formula  space group  system  functional  result
TaMn3Ge2C2  P3m1  -  GGA-PBEsol  volume 11.5 Å³/atom
NaAgO2  C2/m  -  PBEsol+D3  calculated band gap 0.46 eV
tetragonal YCuBC  #129  -  HSE06 hybrid DFT  formation energy -0.39 eV/atom
A15 V3Sn  -  -1.5% axial strain along [110] at fixed cross-section  PET-MAD-S 1.6 (machine-learned potential)  lowest optical phonon at the zone centre (negative if imaginary) 81.25 cm⁻¹